Simulation summary

Compound & Space group & Functional & Shear modulus (Hill average) [GPa] & Young's modulus (Hill average) [GPa] & Elastic constant C11 [GPa] & Elastic constant C12 [GPa] & Elastic constant C13 [GPa] & Elastic constant C33 [GPa] \\
\hline
rhombohedral NiCuAl$_{2}$ & R3m, No. 160 & PET-OMAD-S (machine-learned potential) & 38.02 & 103.1 & 166.6 & 89.85 & 81.85 & 240.7 \\